## trigonal H1 Mg1 P1 Ra1 (space group P3m1)
r²SCAN results
V/N: 23 Å³/atom